formula; symmetry; theory; result
ScMgZnAl; F-43m; r2SCAN meta-GGA; "Drude plasma frequency 4.10 eV; square root of the mean-square Fermi velocity 6.98 ×10⁵ m/s; electrical resistivity times electron MFP 21.4 ×10⁻¹⁶ Ω m²"
Ti5Ta2Co2Zn; P4/mbm; r2SCAN meta-GGA; "Drude plasma frequency 3.00 eV; square root of the mean-square Fermi velocity 2.76 ×10⁵ m/s; electrical resistivity times electron MFP 16.8 ×10⁻¹⁶ Ω m²; lowest plasma frequency ωp 1.46 eV; Drude plasma energy (maximum over directions) 4.78 eV; ρ × λ (best axis) 7.18 ×10⁻¹⁶ Ω m²"
K2Hg7; P-3m1; r2SCAN meta-GGA; "Drude plasma frequency 3.97 eV; square root of the mean-square Fermi velocity 7.60 ×10⁵ m/s; electrical resistivity times electron MFP 24.5 ×10⁻¹⁶ Ω m²; lowest plasma frequency ωp 3.78 eV; Drude plasma energy (maximum over directions) 4.06 eV; ρ × λ (best axis) 24.5 ×10⁻¹⁶ Ω m²"
ZrRhSi3; Cmmm; r2SCAN meta-GGA; "Drude plasma frequency 3.80 eV; square root of the mean-square Fermi velocity 5.43 ×10⁵ m/s; electrical resistivity times electron MFP 19.8 ×10⁻¹⁶ Ω m²; lowest plasma frequency ωp 2.40 eV; Drude plasma energy (maximum over directions) 4.64 eV; ρ × λ (best axis) 13.4 ×10⁻¹⁶ Ω m²"
Ba3Zn2Sb2As2; C2/m; r²SCAN+rVV10; "Drude plasma frequency 1.11 eV; square root of the mean-square Fermi velocity 4.29 ×10⁵ m/s; electrical resistivity times electron MFP 179 ×10⁻¹⁶ Ω m²; lowest plasma frequency ωp 0.22 eV; Drude plasma energy (maximum over directions) 1.44 eV; ρ × λ (best axis) 113 ×10⁻¹⁶ Ω m²"
Sc6Zn3Al; P21/m; r2SCAN meta-GGA; "Drude plasma frequency 1.65 eV; square root of the mean-square Fermi velocity 1.70 ×10⁵ m/s; electrical resistivity times electron MFP 33.6 ×10⁻¹⁶ Ω m²; lowest plasma frequency ωp 1.54 eV; Drude plasma energy (maximum over directions) 1.70 eV; ρ × λ (best axis) 31.4 ×10⁻¹⁶ Ω m²"
Nb2Ni2Ir; P4/mbm; r2SCAN meta-GGA; "Drude plasma frequency 3.47 eV; square root of the mean-square Fermi velocity 4.20 ×10⁵ m/s; electrical resistivity times electron MFP 17.7 ×10⁻¹⁶ Ω m²; lowest plasma frequency ωp 2.96 eV; Drude plasma energy (maximum over directions) 4.30 eV; ρ × λ (best axis) 11.2 ×10⁻¹⁶ Ω m²"
Cr5Rh6Al; Immm; r2SCAN meta-GGA; "Drude plasma frequency 2.81 eV; square root of the mean-square Fermi velocity 2.28 ×10⁵ m/s; electrical resistivity times electron MFP 15.8 ×10⁻¹⁶ Ω m²; lowest plasma frequency ωp 2.47 eV; Drude plasma energy (maximum over directions) 3.07 eV; ρ × λ (best axis) 13.1 ×10⁻¹⁶ Ω m²"
CaCu8Sn3; P3m1; r2SCAN meta-GGA; "Drude plasma frequency 4.41 eV; square root of the mean-square Fermi velocity 6.45 ×10⁵ m/s; electrical resistivity times electron MFP 18.1 ×10⁻¹⁶ Ω m²; lowest plasma frequency ωp 4.14 eV; Drude plasma energy (maximum over directions) 4.54 eV; ρ × λ (best axis) 17.1 ×10⁻¹⁶ Ω m²"
Mg2RhSn2; C2/m; r2SCAN meta-GGA; "Drude plasma frequency 4.71 eV; square root of the mean-square Fermi velocity 7.13 ×10⁵ m/s; electrical resistivity times electron MFP 16.9 ×10⁻¹⁶ Ω m²; lowest plasma frequency ωp 3.45 eV; Drude plasma energy (maximum over directions) 5.48 eV; ρ × λ (best axis) 13.4 ×10⁻¹⁶ Ω m²"
SrIn7; Fm-3m; r2SCAN meta-GGA; "Drude plasma frequency 6.93 eV; square root of the mean-square Fermi velocity 10.4 ×10⁵ m/s; electrical resistivity times electron MFP 11.4 ×10⁻¹⁶ Ω m²"
BaPd2Zn2; I4/mmm; r2SCAN meta-GGA; "Drude plasma frequency 4.03 eV; square root of the mean-square Fermi velocity 6.20 ×10⁵ m/s; electrical resistivity times electron MFP 20.3 ×10⁻¹⁶ Ω m²; lowest plasma frequency ωp 3.19 eV; Drude plasma energy (maximum over directions) 4.39 eV; ρ × λ (best axis) 17.3 ×10⁻¹⁶ Ω m²"
MgAu4Al3; I4/mmm; r2SCAN meta-GGA; "Drude plasma frequency 7.85 eV; square root of the mean-square Fermi velocity 12.4 ×10⁵ m/s; electrical resistivity times electron MFP 10.3 ×10⁻¹⁶ Ω m²; lowest plasma frequency ωp 7.42 eV; Drude plasma energy (maximum over directions) 8.06 eV; ρ × λ (best axis) 9.75 ×10⁻¹⁶ Ω m²"
Nb2MoRu; P4/mmm; r2SCAN meta-GGA; "Drude plasma frequency 5.43 eV; square root of the mean-square Fermi velocity 7.37 ×10⁵ m/s; electrical resistivity times electron MFP 12.7 ×10⁻¹⁶ Ω m²; lowest plasma frequency ωp 5.24 eV; Drude plasma energy (maximum over directions) 5.52 eV; ρ × λ (best axis) 12.3 ×10⁻¹⁶ Ω m²"
Sc5Si2Sb2; Cmce; r2SCAN meta-GGA; "Drude plasma frequency 1.89 eV; square root of the mean-square Fermi velocity 2.00 ×10⁵ m/s; electrical resistivity times electron MFP 30.7 ×10⁻¹⁶ Ω m²; lowest plasma frequency ωp 1.31 eV; Drude plasma energy (maximum over directions) 2.19 eV; ρ × λ (best axis) 25.9 ×10⁻¹⁶ Ω m²"
Zr2AuGa3; Fmmm; r2SCAN meta-GGA; "Drude plasma frequency 2.81 eV; square root of the mean-square Fermi velocity 4.01 ×10⁵ m/s; electrical resistivity times electron MFP 27.5 ×10⁻¹⁶ Ω m²; lowest plasma frequency ωp 2.01 eV; Drude plasma energy (maximum over directions) 3.72 eV; ρ × λ (best axis) 17.4 ×10⁻¹⁶ Ω m²"
CuAg2Zn4; C2/m; r2SCAN meta-GGA; "Drude plasma frequency 7.16 eV; square root of the mean-square Fermi velocity 10.4 ×10⁵ m/s; electrical resistivity times electron MFP 10.8 ×10⁻¹⁶ Ω m²; lowest plasma frequency ωp 6.37 eV; Drude plasma energy (maximum over directions) 7.67 eV; ρ × λ (best axis) 9.48 ×10⁻¹⁶ Ω m²"
Nb4ZnInC2; P-6m2; r2SCAN meta-GGA; "Drude plasma frequency 3.34 eV; square root of the mean-square Fermi velocity 4.02 ×10⁵ m/s; electrical resistivity times electron MFP 19.0 ×10⁻¹⁶ Ω m²; lowest plasma frequency ωp 2.79 eV; Drude plasma energy (maximum over directions) 3.59 eV; ρ × λ (best axis) 16.4 ×10⁻¹⁶ Ω m²"
Nb5Se4; I4/m; r2SCAN meta-GGA; "Drude plasma frequency 3.01 eV; square root of the mean-square Fermi velocity 3.46 ×10⁵ m/s; electrical resistivity times electron MFP 21.8 ×10⁻¹⁶ Ω m²; lowest plasma frequency ωp 2.65 eV; Drude plasma energy (maximum over directions) 3.62 eV; ρ × λ (best axis) 15.1 ×10⁻¹⁶ Ω m²"
Fe2Pt3Zn; P4/mmm; r2SCAN meta-GGA; "Drude plasma frequency 6.43 eV; square root of the mean-square Fermi velocity 6.89 ×10⁵ m/s; electrical resistivity times electron MFP 9.78 ×10⁻¹⁶ Ω m²; lowest plasma frequency ωp 6.34 eV; Drude plasma energy (maximum over directions) 6.47 eV; ρ × λ (best axis) 8.81 ×10⁻¹⁶ Ω m²"
Nb4SnC2P; P-6m2; r2SCAN meta-GGA; "Drude plasma frequency 4.83 eV; square root of the mean-square Fermi velocity 5.50 ×10⁵ m/s; electrical resistivity times electron MFP 12.5 ×10⁻¹⁶ Ω m²; lowest plasma frequency ωp 3.43 eV; Drude plasma energy (maximum over directions) 5.40 eV; ρ × λ (best axis) 10.2 ×10⁻¹⁶ Ω m²"
Cu2Si2AsP3; C2; r2SCAN meta-GGA; "Drude plasma frequency 3.57 eV; square root of the mean-square Fermi velocity 4.19 ×10⁵ m/s; electrical resistivity times electron MFP 17.8 ×10⁻¹⁶ Ω m²; lowest plasma frequency ωp 3.47 eV; Drude plasma energy (maximum over directions) 3.69 eV; ρ × λ (best axis) 16.1 ×10⁻¹⁶ Ω m²"
BaCuVS3; Cmcm; r2SCAN meta-GGA; "Drude plasma frequency 0.47 eV; square root of the mean-square Fermi velocity 1.58 ×10⁵ m/s; electrical resistivity times electron MFP 371 ×10⁻¹⁶ Ω m²; lowest plasma frequency ωp 0.27 eV; Drude plasma energy (maximum over directions) 0.63 eV; ρ × λ (best axis) 228 ×10⁻¹⁶ Ω m²"
Zr2Mn2In; Cmmm; r2SCAN meta-GGA; "Drude plasma frequency 3.59 eV; square root of the mean-square Fermi velocity 3.44 ×10⁵ m/s; electrical resistivity times electron MFP 14.4 ×10⁻¹⁶ Ω m²; lowest plasma frequency ωp 2.36 eV; Drude plasma energy (maximum over directions) 4.43 eV; ρ × λ (best axis) 10.3 ×10⁻¹⁶ Ω m²"